First-principles data

| Formula | Case | Theory | Remark | Fermi contact term for ⁶⁹Ga [MHz] | Ga-69 dipolar hyperfine constant A_dip (A∥ = A_iso + 2A_dip) [MHz] |
|---|---|---|---|---|---|
| alpha-gallium(III) nitride | point defect Ru_Ga, charge 0, spin 1/2, about Cs symmetry, nucleus: Ga with 4 N at 1.94 to 1.95 Å, 3.17 Å from the atom with the most spin, mean of 2 alike | r²SCAN on HSE06 geometries | the isotropic part lacks core polarization; in a test radical the isotropic part was over 25% off the all-electron value | -21.0 | 1.53 |